removal of a neutral NH2 fragment from IrCl(NH2)⁺ in vacuum to leave IrCl⁺ by ωB97M-V//ωB97X-D3(BJ) (remark: not checked against measurements) => energy change on dissociation at 0 K 3.58 eV
gas-phase dissociation SnCl3(OMe)⁻ → SnCl2(OMe) + Cl⁻ by ωB97M-V//ωB97X-D3(BJ) (remark: not checked against measurements) => energy change on dissociation at 0 K 2.24 eV